Computed values

Within r²SCAN+rVV10, the reaction [C6H6N]* + ZrCp(NMe2)3 → NMe2* + [C6H6N]Zr(C5H5)(NMe2)2* (ZrCp(NMe2)3 = (cyclopentadienyl)tris(dimethylamido)zirconium) at a full inhibitor layer of aniline (bound by aniline → C6H6N* + ½ H2; 4.5 per nm²), less one molecule per cell, on bare TiN(100) surface (1.78 nm² cell) is found to have a reacting Zr-N distance at the transition state (shorter of two) of 2.90 Å, a reacting Zr-N distance at the transition state (longer of two) of 3.19 Å and a reacting N-Ti distance at the transition state of 2.30 Å.